DFT results

HSE06 hybrid DFT predicts that AlB2P2Sb [P3m1, #156] has a C44 of 72.20 GPa, a ν_VRH of 0.203, a longitudinal sound speed in the polycrystalline material of 7.575 km/s, a shear sound speed (polycrystalline) of 4.623 km/s and a θD from elastic constants of 595.2 K. MACE-MPA-0 (machine-learned potential) gives YRhNiB2C [I-4m2] a C44 of 55.83 GPa, a ν_VRH of 0.319, a longitudinal sound speed in the polycrystalline material of 6.405 km/s, a shear sound speed (polycrystalline) of 3.301 km/s and a θD from elastic constants of 484.9 K. HSE06 hybrid DFT gives delafossite CuInO2 [R-3m] a C44 of 19.29 GPa, a ν_VRH of 0.365, a longitudinal sound speed in the polycrystalline material of 5.509 km/s, a shear sound speed (polycrystalline) of 2.539 km/s and a θD from elastic constants of 355.7 K. EAM (force field) gives the Fe-Co-Ni compound Fe2CoNi3 [P-3m1, #164] a C44 of 50.87 GPa, a ν_VRH of 0.331, a longitudinal sound speed in the polycrystalline material of 5.205 km/s, a shear sound speed (polycrystalline) of 2.615 km/s and a θD from elastic constants of 390.8 K. SevenNet-0 (machine-learned potential) gives LiCu4Zn4 [I4/mmm] a C44 of 21.32 GPa, a max. Γ phonon freq. (computed cell) of 311.8 cm^-1, a ν_VRH of 0.414, a longitudinal sound speed in the polycrystalline material of 3.668 km/s, a shear sound speed (polycrystalline) of 1.403 km/s and a θD from elastic constants of 201.6 K. DFT (PBEsol) gives Sc3Y5As2P6 [R-3m, #166] a C44 of 76.87 GPa, an enthalpy of mixing ΔH_mix from the R-3m end members Y5Sc3As8 and Y5Sc3P8 of 2.978 meV/atom, a ν_VRH of 0.236, a longitudinal sound speed in the polycrystalline material of 6.178 km/s, a shear sound speed (polycrystalline) of 3.633 km/s and a θD from elastic constants of 434.7 K. PET-MAD-S 1.6 (machine-learned potential) predicts that barium lead fluoride (BaPbF6) [R-3, #148] has a C44 of 14.61 GPa, a ν_VRH of 0.267, a longitudinal sound speed in the polycrystalline material of 3.385 km/s, a shear sound speed (polycrystalline) of 1.909 km/s and a θD from elastic constants of 255.8 K. SevenNet-l3i5 (machine-learned potential) predicts that the Ti-Nb-Ru compound Ti2NbRu3 [P4/mmm, #123] has a C44 of 24.67 GPa, a ν_VRH of 0.425, a longitudinal sound speed in the polycrystalline material of 5.686 km/s, a shear sound speed (polycrystalline) of 2.049 km/s and a θD from elastic constants of 280.1 K. PET-MAD-S 1.6 (machine-learned potential) gives NaTaN2 [I-42d] a C44 of 47.91 GPa, a ν_VRH of 0.276, a longitudinal sound speed in the polycrystalline material of 4.153 km/s, a shear sound speed (polycrystalline) of 2.310 km/s and a θD from elastic constants of 305.3 K. PET-OMat-S (machine-learned potential) gives Hf2AlB6 [P6/mmm] a C44 of 155.5 GPa, a ν_VRH of 0.174, a longitudinal sound speed in the polycrystalline material of 7.145 km/s, a shear sound speed (polycrystalline) of 4.488 km/s and a θD from elastic constants of 693.6 K. MACE-MPA-0 (machine-learned potential) predicts that Ni4Ca3Si4N3 [I4/mmm, #139] has a C44 of 56.36 GPa and a ν_VRH of 0.291. SevenNet-0 (machine-learned potential) gives rubidium rhodium fluoride (Rb3RhF6) [P-3m1, #164] a C44 of 5.65 GPa, a max. Γ phonon freq. (computed cell) of 488.3 cm^-1, a ν_VRH of 0.230, a longitudinal sound speed in the polycrystalline material of 2.679 km/s, a shear sound speed (polycrystalline) of 1.586 km/s and a θD from elastic constants of 182.5 K.